Q: What does r2SCAN give for Mg2K2Si2O7 (P-31m)?
A: The n(K 3p) per atom summed over filled states is 5.9, the normalized first moment of the occupied K 3p projected density of states about the VBM is -11.86 eV, the n(Si 3p) per atom summed over filled states is 0.9, the normalized first moment of the occupied Si 3p projected density of states about the VBM is -3.71 eV, the n(O 2p) per atom summed over filled states is 5.3 and the normalized first moment of the occupied O 2p projected density of states about the VBM is -2.03 eV.

Task: estimate the HSE06 result for CrLiFr2F6 (P-3m1).
Answer: computed band gap 6.0 eV

Q: What does r2SCAN give for Pd3Mg2Sc (Cmmm)?
A: The heat of formation is -0.8 eV atom⁻¹.

Task: estimate the r2SCAN result for SnInRh3Se2 (R-3m).
Answer: N_4d(EF) of Rh in states/(eV·Rh atom) 0.27, N_5s(EF) of In in states/(eV·In atom) 0.047, N_5p(EF) of In in states/(eV·In atom) 0.099, N_5s(EF) of Sn in states/(eV·Sn atom) 0.12, N_5p(EF) of Sn in states/(eV·Sn atom) 0.053 and N_4p(EF) of Se in states/(eV·Se atom) 0.11